dissociative electron capture by CaO to give Ca + O⁻ in the gas phase; r2SCAN-D4//ωB97X-D3(BJ) (remark: not checked against measurements); thermodynamic energy threshold E_thr at 0 K: 3.23 eV
nitrogen incorporated in place of oxygen in an amorphous oxide of In, Ga and Zn in the atomic ratio 3:1:1, charge 0, with N bonded to Ga at 1.91 Å, In at 2.10 Å, In at 2.22 Å; r²SCAN (remark: a learned potential made the glass); QTAIM charge of that N atom: -1.08 e
Al2O3 (aluminum oxide), recoil event initiated on the oxygen sublattice, corundum structure, bonded to 4 Al, 190-atom cell at 0 K, kicked along [1 -0.64 -0.36 -0.5], 54° from pointing at a bonded neighbour, on a line that passes 0.7 Å from the O atom 2.6 Å ahead, one trajectory after a recoil of 32.6 eV; r2SCAN molecular dynamics; distance between the recoiling atom and its original site 27.57 fs into the recoil: 3.52 angstrom; distance between the recoiling atom and its original site 42.26 fs into the recoil: 3.82 angstrom; distance between the recoiling atom and its original site 63.42 fs into the recoil: 3.47 angstrom; distance between the recoiling atom and its original site 94.04 fs into the recoil: 2.51 angstrom; distance between the recoiling atom and its original site 139.54 fs into the recoil: 2.55 angstrom; distance between the recoiling atom and its original site 210.79 fs into the recoil: 2.71 angstrom
reaction TiI4(g) + 4/3 SiH3N(CH3)2(g) → TiSi(s) + 1/3 SiI4(g) + 4/3 HN(CH3)2(g) + 8/3 HI(g), per TiI4 consumed; CCSD(T) with measured sublimation enthalpies and rev-vdW-DF2's formation energy of the solid; ΔH(298 K) of reaction: 1.80 eV
cleavage of free InF2I⁺ into InF2 and I with the charge retained on the I fragment; ωB97M-V//ωB97X-D3(BJ) (remark: not checked against measurements); dissociation energy D_0: 2.75 eV
MoSi2 (molybdenum disilicide) (I4/mmm), free-standing (101) slab, 0.59 nm thick,, 6 atomic layers, both faces Si-terminated and cut 0.99 Å above the next Mo layer, with 7.4 F atoms/nm² adsorbed in an ordered layer on the top face; r²SCAN; z(F) − z(highest film atom): 1.22 angstrom; minimum distance between adsorbed F and its nearest Si neighbor: 1.67 angstrom
Ru(cyclo[C(CH2CH2)CHCHCHCHCH]) adspecies on the (10-15) surface of ruthenium; RPBE//rev-vdW-DF2 (remark: the same calculation in rev-vdW-DF2 missed its lab check); formation energy relative to Ru(s), CH4(g) and H2(g): 8.10 eV
reaction TaO(NH2)3(g) + e⁻ → Ta(NH2)3⁺(g) + O(g) + 2e⁻; CCSD(T)//ωB97X-D3(BJ) (remark: not checked against measurements); thermodynamic energy threshold E_thr at 0 K: 14.07 eV